1. MnN2O2 (P-3m1): rSCAN theoretical E_gap 2.0 eV
2. Na4SeO5 (I4): DFT-PBEsol electron effective mass m* 0.52 m0
3. CSe (Pnma): HSE06+D3 (remark: doubtful) electron effective mass m* 1.37 m0
4. Zn6Cu4PdCo (I4/mmm): PET-OMat-S (machine-learned potential) heat of formation -0.1 eV/atom
5. Ni9Fe2Si (P4/mmm): DFT-PBEsol volumetric mass density 8.781 g/cm3, avg. NN distance rNN 2.453 Å, cell parameter a 3.487 Å, unit-cell edge length c 10.39 Å, average distance from the Si site to its 12 nearest neighbors 2.451 Å
6. CuFe3Si4 (R3): PET-OMat-S (machine-learned potential) (remark: without LO-TO splitting) highest Γ-point phonon frequency 443 cm-1
7. TaPt3 (Pm-3m), +2% biaxial strain in the (110) plane, other dimensions held: DFT-r2SCAN avg. NN distance rNN 2.811 Å, minimum first-shell coordination distance d_min of Ta 2.811 Å, longest Ta–neighbour distance in the first coordination sphere 2.867 Å
8. FePtSe (P-3m1), on the lattice of FeNiSe: LDA (VWN) net spin moment 0.9 μB/atom
9. PtWSe2Te2, freestanding sheet: DFT-PBEsol theoretical E_gap 0.0 eV
10. GaCo3Fe2 (C2/m): PBEsol+SOC DOS near EF (about ±0.2 eV) 0.775 states/eV per atom, largest single-site spin moment (m_max) 2.497 Bohr magnetons, maximum on-site orbital magnetic moment (absolute value) 0.071 Bohr magnetons
11. Al2Pd5Yb (I4/mmm): DFT-PBEsol (remark: without LO-TO splitting) highest Γ-point phonon frequency 345 cm-1
12. MgLi2SiSe4 (I-42m): DFT (LDA) heat of formation -1.0 eV/atom
13. Mn4WZr (F-43m): DFT-r2SCAN DOS near EF (about ±0.2 eV) 1.500 states/eV per atom
14. VBiO3 (R3c), constrained to the BiNiO3 lattice: vdW-DF-C09 theoretical E_gap 0.0 eV
15. Ir3Te2 (R32): DFT-r2SCAN DOS near EF (about ±0.2 eV) 0.656 states/eV per atom
16. B2 TiRu (Pm-3m), +1.5% uniaxial strain along [111], other dimensions held: DFT-HSE06 theoretical E_gap 0.0 eV; vs observed: unstrained TiRu (B2, Pm-3m): band gap 0 eV (a metal, no gap)